Simulation summary

When a surface Hf atom (bonded to 6 O, and to N of the adsorbate; 0.9 Å below the adsorbate-free surface's top heavy atom) beside the adsorbed product of the step O-H* + O-Hf(NMe2)3* → (O)2Hf(NMe2)2* + HNMe2 (earlier: Hf(NMe2)4 binds at O-H and loses NMe2 as HNMe2) on hydroxylated m-HfO2(001) slab with 7.6 bridge-bonded OH per nm² of surface (surface coverage 0.95 nm⁻²) is calculated with HSE06 ΔSCF on r2SCAN+rVV10 geometries (remark: its lab check passed, but had no case like this; the product may have lower forms; less sure for a transition metal in a compound), the XPS chemical shift of Hf 4f7/2 from the substrate component is -0.04 eV.